DFT results

gas-phase dissociative ionization e⁻ + Cu(nacnac)(CNMe) → Cu(CNMe) + nacnac⁺ (rearranged) + 2 e⁻, CNMe: methyl isocyanide, nacnac: N,N'-dimethyl-2,4-pentanediiminato by r²SCAN-D4//ωB97X-D3(BJ) (remark: not checked against measurements) => minimum energy thermochemically required for the reaction at 0 K 8.95 eV
amorphous Si2N2O with 1.7 NH2, 3.4 OH and 3.4 NH per nm², etch step (*NH)2(*O)SiF + HCl(g) → (*NH)2SiClF + *OH (HCl breaking the Si-O back bond), at the Si that starts bonded to F at 1.59, O at 1.64, N at 1.69 and N at 1.71 Å, whose 1.64 Å bond breaks, 1.18 nm² cell by transition-state theory on RPBE//r²SCAN+rVV10 (remark: r2SCAN+rVV10 missed its lab check on barriers; a higher saddle may lie on the way; a proton is already shared or passed in the adsorbed state; its edge-sharing tetrahedra may be unusually reactive; one patch of a glass that a learned potential made; one site of one small amorphous model; the surface is metastable, as it has a lower form) => log₁₀ of the surface reaction rate constant k (s⁻¹) from the adsorbed state at 25 °C -22.4, log₁₀ of the surface reaction rate constant k (s⁻¹) from the adsorbed state at 250 °C -7.1, log₁₀ of the surface reaction rate constant k (s⁻¹) from the adsorbed state at 600 °C 1.0